First-principles data

According to DFT (PBEsol), a neutral P vacancy (next to 2 Al, 1 Ga and 1 In) in InGaAl2P4 [P2221] (32-atom cell, from the pure elements) has a formation energy of 3.21 eV.
At the r2SCAN meta-GGA level, V_P× (site 6 of 6) in In₃GaAl₂P₆ [Cm, monoclinic] (36-atom host supercell, chemical potentials taken from the elemental phases) shows a formation energy of 3.13 eV.
According to r2SCAN+rVV10, Pd_Se× in 1T-PdSe₂ [P3̄m1, trigonal] (27-atom host supercell, Se-rich regime) has a formation energy of 1.51 eV.
According to MACE-MPA-0 (machine-learned potential), a neutral Hf-on-Cu antisite (site 4 of 4) in HfCu8In3 [P3m1] (36-atom cell, from the pure elements) has a formation energy of 0.76 eV.
At the r2SCAN meta-GGA level, Hᵢ× in Y₈As₃PS₃ [R3̄m, rhombohedral] (30-atom host supercell, chemical potentials taken from the elemental phases) shows a formation energy of -0.61 eV.
According to DFT (PBEsol), V_O× (site 1 of 3) in double perovskite Ca₂CoTeO₆ (40-atom host supercell, chemical potentials taken from the elemental phases) has a formation energy of 2.98 eV.
According to OFR2, a neutral O vacancy in MgSc3O [Pm-3m] (40-atom cell, from the pure elements) (remark: doubtful: it includes the strain energy of another functional's geometry) has a formation energy of 6.76 eV.
According to DFT (PBEsol), a neutral vanadium antisite on the Ge site in V₆WGe [Pm3̄, cubic] (32-atom host supercell, chemical potentials taken from the elemental phases) has a formation energy of 1.64 eV.
At the BLYP level, V_Y× in YSc₃Al₂N₆ [P3̄m1, trigonal] (48-atom host supercell, chemical potentials taken from the elemental phases) (remark: doubtful: it includes the strain energy of another functional's geometry) shows a formation energy of 6.06 eV.
At the MACE-MPA-0 (machine-learned potential) level, V_Mg× (3-fold site) in CaMg₂Al₂N₄ [Cm, monoclinic] (27-atom host supercell, chemical potentials taken from the elemental phases) shows a formation energy of 4.00 eV.
According to r2SCAN meta-GGA, V_Sb× in La₅As₄Sb [Immm, orthorhombic] (50-atom host supercell, chemical potentials taken from the elemental phases) has a formation energy of 2.85 eV.
At the r2SCAN+SOC level, V_Ba× in BaPtAl₂ [R3m, rhombohedral] (32-atom host supercell, chemical potentials taken from the elemental phases) (remark: doubtful: it includes the strain energy of another functional's geometry) shows a formation energy of 1.93 eV.